First-principles data

HSE06 predicts that a Cd atom occupying an Al lattice site in hexagonal TiPtAl (#194) (substitution level 1/12) has a mean density of states in a window of roughly ±0.4 eV centred on E$_F$ of 0.466 states/eV per atom.

r2SCAN predicts that a Ni atom occupying a Ta lattice site in D022 tantalum trialuminide (#139) (substitution level 1/9) has a mean density of states in a window of roughly ±0.4 eV centred on E$_F$ of 0.198 states/eV per atom.

optB86b-vdW predicts that tetragonal Cr$_5$MnSi$_2$ (#115) has a mean density of states in a window of roughly ±0.4 eV centred on E$_F$ of 0.783 states/eV per atom.

PBEsol predicts that a Ni atom occupying a Ta lattice site in trigonal TaSi$_2$ (tantalum disilicide) (#153) (substitution level 1/9) has a mean density of states in a window of roughly ±0.4 eV centred on E$_F$ of 0.324 states/eV per atom.

rVV10 gives trigonal TiPt$_4$Se$_{10}$ (#164) a mean density of states in a window of roughly ±0.4 eV centred on E$_F$ of 0.356 states/eV per atom.

HSE06 gives anti-Th3P4-type Yb$_4$As$_3$ a mean density of states in a window of roughly ±0.4 eV centred on E$_F$ of 0.518 states/eV per atom.

HSEsol predicts that a neutral H interstitial in Ca3N (P63/mcm) (24-atom cell) has a mean density of states in a window of roughly ±0.4 eV centred on E$_F$ of 0.366 states/eV per atom.

EV93 predicts that a neutral interstitial C atom in tetragonal W$_4$Ir$_5$Zn (#123) (40-atom simulation cell) has a mean density of states in a window of roughly ±0.4 eV centred on E$_F$ of 0.458 states/eV per atom.

r²SCAN+SOC gives tetragonal Zr$_4$PtCu (#123) a mean density of states in a window of roughly ±0.4 eV centred on E$_F$ of 0.681 states/eV per atom.

TM predicts that Bi substituting for Si (site 4 of 4) in CoPd3Si4 (Pm) (1 in 16) has a mean density of states in a window of roughly ±0.4 eV centred on E$_F$ of 0.297 states/eV per atom.

HISS predicts that orthorhombic Ir$_{12}$Cu$_{12}$Al$_{23}$Ga (#35) has a mean density of states in a window of roughly ±0.4 eV centred on E$_F$ of 0.058 states/eV per atom.

LDA gives a neutral vacancy on the Ag sublattice (14-fold site) in rhombohedral CaMg$_2$LaAg$_4$ (#166) (32-atom simulation cell) a mean density of states in a window of roughly ±0.4 eV centred on E$_F$ of 0.573 states/eV per atom.

PBEsol gives a neutral vacancy on the Ge sublattice (site 1 of 2) in orthorhombic Ba$_2$CuGe$_3$ (#69) (24-atom simulation cell) a mean density of states in a window of roughly ±0.4 eV centred on E$_F$ of 0.449 states/eV per atom.

PBEsol predicts that La2Cd3Ga2 (C2/m) has a mean density of states in a window of roughly ±0.4 eV centred on E$_F$ of 0.637 states/eV per atom, a shear modulus (VRH average) of 28.90 GPa, an aggregate Young's modulus Y (VRH) of 75.34 GPa, a Poisson's ratio (Hill) of 0.303, a longitudinal sound speed in the polycrystalline material of 3.680 km s⁻¹ and a polycrystalline transverse sound velocity of 1.956 km s⁻¹.

r²SCAN+D3(BJ)-ATM predicts that a neutral vacancy on the Nb sublattice (site 1 of 3) in monoclinic Ti$_4$Nb$_3$ (#11) (28-atom simulation cell) has a mean density of states in a window of roughly ±0.4 eV centred on E$_F$ of 1.374 states/eV per atom.

vdW-DF-cx gives an Y atom occupying a Nb lattice site in cubic Nb$_3$Te (#223) (substitution level 1/24) a mean density of states in a window of roughly ±0.4 eV centred on E$_F$ of 0.545 states/eV per atom.

PBEsol gives a neutral Ti-on-Pt antisite (site 3 of 3) in orthorhombic Ti$_2$RuPt$_5$ (#55) (32-atom simulation cell) a mean density of states in a window of roughly ±0.4 eV centred on E$_F$ of 0.541 states/eV per atom.

PBEsol gives monoclinic BeCdPb$_2$As$_4$ (#5) a mean density of states in a window of roughly ±0.4 eV centred on E$_F$ of 0.154 states/eV per atom.

HSE06 predicts that tetragonal Rh$_2$PtIn (#123) has a mean density of states in a window of roughly ±0.4 eV centred on E$_F$ of 0.547 states/eV per atom.

PBEsol gives monoclinic In$_5$Ga$_2$As$_2$Sb$_5$ (#8) a mean density of states in a window of roughly ±0.4 eV centred on E$_F$ of 0.066 states/eV per atom.

HSE06 gives a Pb atom occupying an Al lattice site in cubic Cu$_4$Al (#198) (substitution level 1/8) a mean density of states in a window of roughly ±0.4 eV centred on E$_F$ of 0.183 states/eV per atom.

optB86b-vdW predicts that MgRuNiAl (F-43m) has a mean density of states in a window of roughly ±0.4 eV centred on E$_F$ of 0.447 states/eV per atom.

r2SCAN gives a Ge atom occupying an Al lattice site in cubic Y$_6$Al$_2$O (#225) (Ge doping level: 12.5%) a mean density of states in a window of roughly ±0.4 eV centred on E$_F$ of 0.885 states/eV per atom.

PBEsol predicts that a neutral vacancy on the Pt sublattice (next to 7 Cu, 2 Ge and 3 Pt) in triclinic Pt$_4$Cu$_5$Ge (#2) (30-atom simulation cell) has a mean density of states in a window of roughly ±0.4 eV centred on E$_F$ of 0.353 states/eV per atom.